r²SCAN gives SrCa₂Ga in No. 123 a formation energy from the elements of -0.22 eV atom⁻¹.
HISS+SOC predicts that a (110)-oriented surface of ScHfIrPd in No. 216 (film 4.6 angstroms in thickness) has a calculated band-gap energy of 0.00 eV.